Computed values

Calculations on Ba2SrThSe7 in Imm2 with r2SCAN+rVV10 shifted to the HSE06 gap yield a static refractive index n(0) of 2.46, a clamped-ion dielectric permittivity ε(∞) of 6.03, a refractive index at 589 nm of 2.68, a long-wavelength refractive-index anisotropy of 0.130, an optical birefringence at 589 nm of 0.116 and an energy at which direct absorption first reaches 1 per micrometre of 2.22 eV.
With r2SCAN+rVV10, we obtain for C4H10Hg2O6P2 in P21/c an electron band mass of 2.50 mₑ.
Calculations on Ti₃V₃Pt₂ in Pmm2 with r2SCAN meta-GGA yield an elastic tensor component C44 of 85.5 GPa, an elastic tensor component C55 of 92.0 GPa and an elastic tensor component C66 of 90.4 GPa.
Calculations on CaNi₅ in P6/mmm with r2SCAN meta-GGA yield a Fermi-level DOS projected onto Ca 3d orbitals (per eV per Ca atom) of 0.16 and a Fermi-level DOS projected onto Ni 3d orbitals (per eV per Ni atom) of 0.88.